formula & system & functional & remark & adsorption energy (negative if bound) [eV] \\
\hline
RuO4 adsorbed on a free sheet of graphene & coverage 0.77 per nm², intact & r²SCAN+rVV10 & not checked against measurements & -0.48 \\
SiMe3(NMe2) adsorbed on β-Si3N4(0001) with 6.0 NH2 and 6.0 NH per nm² & molecular adsorbate, areal density 0.67 nm⁻² & HSE06-D3//r²SCAN+rVV10 & not checked against measurements & -0.62 \\
dicobalt hexacarbonyl tert-butylacetylene adsorbed on bare RuAl(110) & molecular adsorbate, areal density 1.00 nm⁻² & r²SCAN+rVV10 & this method missed its lab check; at best metastable, as a reacted form is lower in r2SCAN+rVV10 & -4.23 \\
Zr(NMe2)4 adsorbed on amorphous Al2O3 with 7.2 F per nm² & coverage 0.45 per nm², intact & RPBE-D3//r²SCAN+rVV10 & not checked against measurements; one small patch, and a learned potential made the glass; the surface is metastable, as it has a lower form; a bond of the surface opens & -2.75 \\